compound; space group; system; method; remark; result
cubic Rh; Fm-3m; free-standing (100) slab, 1.14 nm thick,, slab of 6 atomic layers, ordered O adlayer (6.9 atoms/nm²) on the top surface; r²SCAN; -; electronic density of states D(EF) per atom of the conducting material 1.42 states/(eV atom)
gaseous IrI(CO)3; -; -; ωB97X-D3(BJ); -; dipole moment μ 2.47 D
AlN(0001), with NH2 on three in four of the top Al atoms and NH3 on the rest; -; reaction N-H* + HfCp(OMe)3 → N-Hf(C5H5)(OMe)2* + MeOH (HfCp(OMe)3 = (cyclopentadienyl)trimethoxohafnium), 1.00 nm² cell; ωB97M-V//r2SCAN+rVV10; "r2SCAN+rVV10 missed its lab check on barriers; a lower path may exist; the polar slab has an unscreened field"; "activation barrier relative to the adsorbed state 1.29 eV; ETS − E(separated reactants) 0.41 eV"
anatase TiO2 with 1 Ga for Ti and 1 interstitial H in 16 formula units; -; lowest arrangement found, stress-free, space group P1, the ideal anatase cell's axes a ≤ b; r2SCAN+rVV10; this method missed its lab check; "polar soft-mode frequency ωSM along a 252 cm^-1; soft TO mode frequency for E ∥ b 248 cm^-1; wavenumber of the soft transverse optical phonon polarised along c 326 cm^-1; soft-mode fraction of the ionic dielectric constant along a 0.57; soft-mode fraction of the ionic dielectric tensor component ε_ion,bb 0.50; soft-mode fraction of the ionic dielectric tensor component ε_ion,cc 0.10"
beta-Ga2O3; -; C(O)–F(O), charge -1, on the O site with 4 Ga at 1.87 to 2.07 Å and the O site with 3 Ga at 1.84 to 1.94 Å, atom: F with 3 Ga at 1.84 to 2.36 Å, part of the defect; HSE06 ΔSCF on r2SCAN geometries; such values missed their lab check, which had only other elements; F 1s core-level shift with respect to F_O in the +1 charge state -1.53 eV
gas-phase dissociative electron attachment e⁻ + SnMe3(NMe2) → SnMe3 + NMe2⁻; -; -; ωB97M-V//ωB97X-D3(BJ); not checked against measurements; thermochemical onset at 0 K 2.24 eV
indium zinc oxide (amorphous, 1 In per 1 Zn); -; "O atom (neighbours Zn at 2.00 Å (which has 4 O), Zn at 2.02 Å (4 O), Zn at 2.09 Å (4 O), In at 2.20 Å (6 O); 3.44 Å from the defect) at an O vacancy (charge 0; the missing O was bonded to 1 In and 3 Zn; nearest metals In at 1.7 Å, Zn at 1.7 Å, Zn at 1.7 Å, Zn at 2.6 Å and Zn at 3.3 Å)"; r²SCAN; "such values missed their lab check; a learned potential made the glass"; "¹⁷O quadrupolar coupling constant C_Q 2.79 MHz; electric-field-gradient (EFG) asymmetry η 0.66"
Mg-doped wurtzite ZnO with Mg on 66.7% of cation sites; -; zero external stress, random alloy modelled by one Mg32Zn16O48 SQS; r2SCAN+rVV10; not checked against measurements; squared thickness-mode coupling factor k_t² 20.5 %
single gas-phase pair of neutral F and Ca atoms; -; lowest-energy electronic solution found, vs. two non-interacting atoms; scalar-relativistic ωB97M-V; not checked against measurements; "E_int at R = 1.5 Å -2.004 eV; E_int at R = 1.6 Å -3.725 eV"
orthorhombic HfO2; Pca21; C(i) defect, under the most favourable growth conditions for the dopant, Δμ_C = 0 eV relative to the elemental phase; r2SCAN with HSE06 band edges; "a lower state may be missing; not checked against measurements"; formation energy for EF in the middle of the band gap 5.90 eV
H-terminated Si0.5Ge0.5(100)-(2×1) with one H per dimer atom; -; etch step F2(g) → F (on a further Si) + F (on the site's own Si), with the surface's Ge-Si (the named bond) parted (the first reaction of F2 near the Si-Ge back bond of (*Ge)2(*GeH)SiH), at a site with one Ge that starts bonded to Si at 2.39, Si at 2.40, Si at 2.44 and Ge at 2.45 Å, 1.22 nm² cell; r2SCAN+rVV10; "not checked against measurements; one random arrangement of the alloy"; product energy minus the sum of the isolated reactant energies -5.90 eV
Si(111), with one H on each top Si atom; -; F atom (bonded to Si of the surface) of reacted NF3 (split into F2N (on Si) and F (on Si)), coverage 0.87 per nm²; PBEsol ΔSCF on r2SCAN+rVV10 geometries; "not checked against measurements; other products may be lower"; F 1s core-level shift (CLS) from the line of F bound to N in gas-phase NF3 -4.44 eV